{"compound": "amorphous SiO2 surface carrying 4.1 × 10¹⁴ OH/cm²", "system": "band of the Si-O stretch of OH bonded to Si (mixed with the motion of the slab's own bonds; the lower in wavenumber of 2 such; 4 modes per cell) at the reacting site before the step O-H* + SiMe3(NMe2) → O-SiMe2(NMe2)* + CH4, 1.5 nm² cell", "method": "r2SCAN+rVV10", "remark": "such values missed their lab check in r2SCAN+rVV10; one small patch, and a learned potential made the glass", "harmonic wavenumber (intensity-weighted mean) [cm-1]": 964, "harmonic wavenumber with D in place of H [cm-1]": 918}
{"compound": "clean Si(111)-2×2 with adatoms", "system": "band of the umbrella of GeH3 bonded to Si (2 modes per cell) at the reacting site after the step Ge2H6(g) → GeH3* + GeH3* (at an adatom and the nearest rest atom (bare Si and bare Si)), 1.5 nm² cell", "method": "rev-vdW-DF2", "remark": "the product may have lower forms", "harmonic wavenumber (intensity-weighted mean) [cm-1]": 749}
{"compound": "Ru(0001) (clean)", "system": "band of the antisymmetric Ru-C stretch of C bonded to two C and four Ru (mixed with the antisymmetric Ru-C stretch of CH bonded to two C and two Ru; one mode per cell) at the reacting site after the step RuCp2 → C10H9Ru* + H* (RuCp2 dissociates at a C-H bond of a ring), 1.0 nm² cell", "method": "r2SCAN+rVV10", "remark": "such values missed their lab check in r2SCAN+rVV10; the product may have lower forms", "harmonic wavenumber [cm-1]": 464, "harmonic wavenumber with D in place of H [cm-1]": 448}
{"compound": "hydroxylated (001) surface of monoclinic HfO2 with 7.6 bridging OH groups per nm²", "system": "band of the bend of OH bonded to two Hf (the highest in wavenumber of 3 such; one mode per cell) at the reacting site before the step O-H* + O-HfCl3* → (O)2HfCl2* + HCl (earlier: HfCl4 binds at O-H and loses Cl as HCl; one surface proton had also moved), 1.1 nm² cell", "method": "rev-vdW-DF2", "remark": "such values missed their lab check in r2SCAN+rVV10", "harmonic wavenumber [cm-1]": 1111}